Task: estimate the PBEsol result for a nanosheet of ReSe₄V (with the lattice vectors of VReS₄).
Answer: hole effective mass (harmonic mean over directions) 1.237 m₀